DFT results

compound	symmetry	functional	remark	result
rhombohedral Mo3WSe12	R-3, rhombohedral	GGA-PBEsol	-	shear modulus (Hill average) 63.85 GPa; Young's modulus (Hill average) 156.1 GPa; highest zone-centre vibration of the computed cell 268.0 cm⁻¹; energy of mixing from WSe3 and MoSe3 in the Im-3 structure 0.221 meV/atom; Poisson's ratio (Hill average) 0.223; longitudinal speed of sound in a polycrystal 5.093 km/s
Ti6Mo3WAl2	I4mm	EAM (force field)	doubtful: it relaxed to a cell whose proportions differ from the given one's by over 8%	shear modulus (Hill average) 55.31 GPa; Young's modulus (Hill average) 146.2 GPa; highest zone-centre vibration of the computed cell 289.9 cm⁻¹; energy of mixing from Ti3Mo2Al and Ti3W2Al in the P4/mmm structure -0.203 meV/atom; Poisson's ratio (Hill average) 0.322; longitudinal speed of sound in a polycrystal 5.623 km/s